With GGA-PBEsol, we obtain for adsorbed atomic O on the (111) surface of Co (space group Fm-3m) (unreconstructed, with the B step (close-packed, with a triangular microfacet), on the vicinal (332) surface with terraces 11.3 Å wide, one O per 7.3 Å of step, with O at the step, in an fcc hollow, bonded to 2 Co of the step's edge and 1 Co of the terrace) a local magnetic moment on O of 0.1 μ_B.